{"formula": "a-InGaZnO4 at a low density of 5.53 g/cm³", "case": "O atom (bonded to 3 In and 1 Ga at 1.86 to 2.29 Å), pristine, quenched model 1", "xc": "HSE06 on r²SCAN geometries", "remark": "such values missed their lab check; a learned potential made the glass", "¹⁷O C_Q [MHz]": -2.68}
{"formula": "pyridine adsorbed on bare cubic TaN(100), distorted", "case": "non-dissociative adsorption, θ = 0.65 nm⁻²", "xc": "r²SCAN+rVV10", "remark": "this method missed its lab check; the thin slab distorts; the surface is metastable, as it has a lower form", "energy of adsorption, negative when adsorption is favorable [eV]": -2.51}
{"formula": "gas-phase reaction Al(iBu)3 + NH3 → Al(iBu)2(NH2) + isobutane", "xc": "CCSD(T)//PBE0-D3(BJ)", "remark": "not checked against measurements", "molar enthalpy of reaction, Δ_rH_m, at 298 K [kJ mol⁻¹]": -104.6}
{"formula": "Hf0.5Zr0.5O2:Y (Pca2₁, 6.25% cation-site substitution, 1.56% of O sites vacant for charge balance)", "case": "(111) film, εxx = εyy = -3%, single SQS cell (Hf15Zr15Y2O63)", "xc": "LDA", "remark": "not checked against measurements", "unit-cell parameter a [angstrom]": 5.132, "b-axis length [angstrom]": 4.968, "lattice parameter c [angstrom]": 5.015}
{"formula": "W", "sg": "Im-3m", "case": "free-standing 0.43 nm diameter [110] nanowire, 4 atoms per repeat, 300 K, current along the wire", "xc": "RPBE on rescaled r²SCAN geometries", "remark": "not checked against measurements", "ballistic conductance Gb with EF shifted by -0.2 eV [G₀]": 3.04, "ballistic conductance Gb with EF shifted by -0.1 eV [G₀]": 3.00, "ballistic conductance Gb with EF shifted by +0.1 eV [G₀]": 3.15, "ballistic conductance Gb with EF shifted by +0.2 eV [G₀]": 3.88}
{"formula": "transition state of the gas-phase reaction Si(CH3)3(NHSi(CH3)3) + Si(OH)2(OSiH3)2 → Si(CH3)3(OSi(OH)(OSiH3)2) + Si(CH3)3(NH2)", "case": "singlet path; second reactant: a molecular model of a geminal silanol; surface modeled: silica", "xc": "ωB97X-D3(BJ)", "imaginary frequency magnitude [cm-1]": 157, "Σq_Hirshfeld (atoms of reactant 1) [e]": 0.35}
{"formula": "NbAu2", "sg": "P6/mmm", "xc": "RPBE + Boltzmann transport", "remark": "the same calculation in r2SCAN missed its lab check; the lattice has imaginary phonons at 295 K in one or more functionals", "phonon-limited electrical resistivity along a at 373 K [uOhm cm]": 40.7, "ρph along the c axis at 373 K [uOhm cm]": 20.6, "phonon-limited electrical resistivity at 373 K, averaged over directions [uOhm cm]": 30.7}
{"formula": "dissociation of adsorbed CHCC into adsorbed CH and C2 on Si-terminated CoSi2(111) with 8.1 preadsorbed O atoms per nm²", "case": "supercell area of 1.12 nm²", "xc": "harmonic transition-state theory on RPBE//rev-vdW-DF2", "remark": "the surface itself rearranges; the layer rearranges into a lower form than its reference; an adsorbed state may be short-lived; the layer has a lower arrangement that the search missed; the barrier may be too high, as the path starts above the reactants' lowest state; counts from the reactant's rearranged layer; the top may be too high, as its layer is in a higher form than the reactant's; the search may have missed a lower arrangement of the layer; may include a further rebuilding of the surface", "decadic logarithm of the forward rate coefficient in s⁻¹ at 200 °C": -5.3, "decadic logarithm of the forward rate coefficient in s⁻¹ at 300 °C": -2.1, "decadic logarithm of the forward rate coefficient in s⁻¹ at 400 °C": 0.1, "base-10 logarithm of the per-site reverse rate constant in s⁻¹ at 300 °C and unit coverages": 8.3}
{"formula": "elementary step cyclo[C(CH2CH3)CH2CH2CHCHCH]* → cyclo[C(CH2CH3)CH2CHCHCHCH]* + H* on the Mo(111) surface", "xc": "rev-vdW-DF2", "remark": "this method missed its lab check", "energy barrier for the surface reaction from the adsorbed initial state [eV]": 0.29, "ETS − E(gas-phase reactant) [eV]": -2.27}
{"formula": "TiN(111) covered by a complete O layer continuing the N sublattice, with H on one third of the O atoms", "case": "reaction Mo(MeCp)(CO)2(NO) → Mo(MeCp)(CO)(NO)* + CO (Mo(MeCp)(CO)2(NO) = dicarbonyl(methylcyclopentadienyl)(nitrosyl)molybdenum), surface cell area 0.93 nm²", "xc": "RPBE//r²SCAN+rVV10", "remark": "not checked against measurements", "reaction energy to the adsorbed products, relative to the separated reactants [eV]": 2.02, "net reaction energy with reactants and products at infinite separation [eV]": 1.85, "overall reaction energy, separated reactants to separated products (annealed surface) [eV]": 1.89, "desorption energy of the gaseous by-product [eV]": -0.17}
{"formula": "α-cristobalite SiO2(101) surface with 4.9 single silanol groups per nm²", "case": "Si atom (in C2H6NSi; bonded to H, N and C, and to O of the surface) of the adsorbed product of the step O-SiH(NMe2)2* → O-SiH(NMeCH2)* + HNMe2 (earlier: SiH(NMe2)3 binds at O-H and loses NMe2 as HNMe2), coverage 0.61 × 10¹⁴ cm⁻²", "xc": "HSE06 ΔSCF on r²SCAN+rVV10 geometries", "remark": "not checked against measurements; the product may have lower forms", "core-level Si 2p3/2 binding-energy shift (relative to Si bonded to H and 3 N in gaseous SiH(NMe2)3) [eV]": 1.40}
{"formula": "pristine copper (111) substrate", "case": "O atom (bonded to H and C, and to Cu of the surface) of intact adsorbed BuOH, coverage 1.14 × 10¹⁴ cm⁻²", "xc": "r²SCAN ΔSCF on r²SCAN+rVV10 geometries", "remark": "not checked against measurements", "core-level O 1s binding-energy shift (relative to O bonded to H and C in gaseous BuOH, after adding the adsorbate-free surface's work function) [eV]": -0.93, "initial-state part of the O 1s shift (relative to O bonded to H and C in gaseous BuOH, after adding the adsorbate-free surface's work function) [eV]": 2.09, "final-state (screening) part of the O 1s shift (relative to O bonded to H and C in gaseous BuOH, after adding the adsorbate-free surface's work function) [eV]": -3.02}